First-principles data

[r2SCAN meta-GGA] Ca2Pd9Sb4 [P-3m1], neutral interstitial Pd (Pd_i), 45-atom cell, from the pure elements: formation energy = -0.34 eV
[PET-MAD-S 1.6 (machine-learned potential)] LiRhSe2 [P-3m1]: elastic constant C44 = 30.01 GPa, Poisson's ratio (Hill average) = 0.270, longitudinal speed of sound in a polycrystal = 4.203 km/s, transverse speed of sound in a polycrystal = 2.358 km/s, elastic Debye temperature = 299.0 K
[r²SCAN+rVV10] Mg2AgInS4 [I-42m], Mg-site Sb (Sb_Mg), 1 in 10 (remark: doubtful: the moment doesn't fit the electron count, so bands are partly filled on this k-mesh): net spin moment of the cell = 0.750 μB, largest spin moment on one atom = 0.219 μB
[r²SCAN+SOC] Pd7SnGe2 [I4/mmm], (100) surface, 8.0 Å film (remark: doubtful: it includes the strain energy of another functional's geometry): surface energy = 1.30 J/m2
[HSE06 hybrid DFT] Pb4SnSeTe4 [I4mm]: volume = 33.4 Å³/atom
[r2SCAN meta-GGA] La8AgCu2 [C2/m], (110) surface plane, 9.9 Å film: surface energy = 0.89 J/m2
[HSE06 hybrid DFT] ordered Hg0.6Zn0.4Se [Cm], Hg-site Ag (Ag_Hg) (site 2 of 3), 1 in 9 (remark: doubtful): net spin moment of the cell = 0.000 μB, largest spin moment on one atom = 0.000 μB
[r2SCAN meta-GGA] TiTaW2 [Imm2]: lattice constant a = 3.194 Å, lattice constant b = 4.536 Å, lattice constant c = 9.128 Å, density = 14.98 g/cm³, mean distance to the nearest neighbour = 2.723 Å, shortest distance between two atoms = 2.668 Å
[DFT (PBEsol)] Sc2HfGa [P4/mmm] (remark: without LO-TO splitting): highest zone-center phonon frequency = 209 cm-1
[PET-OMat-S (machine-learned potential)] BaIrAl2In2 [Pmc21]: bulk modulus = 54 GPa
[DFT-LDA] Sr2AgGa4Ge3 [C222]: density of states within about 0.4 eV of the Fermi level = 0.318 states/eV per atom
[DFT (PBEsol)] Sc2Te3 (scandium(III) telluride) [R-3c], (0001) surface plane, 6.6 Å film: surface energy = 0.79 J/m2